Within DD-r²SCAN, a Rh(i) center in Si (in its lowest form at each charge) is found to have an isotropic principal value of the elastic dipole (positive if it expands the crystal) (charge +1, Fermi level at the valence band top) of 2.9 eV. the breaking of the Ge-O bond in a cluster model of GeO2, GeCl3-OGeH3, on reaction with H3PO4 in the aqueous phase (3 further explicit waters, etchant at 1 mol/L, associative path) was studied in B3LYP-D4/C-PCM (remark: this method missed its lab check), where its Gibbs energy rise at 25 °C (between the two points that set ωB97M-V's barrier) equals 52.1 kJ/mol.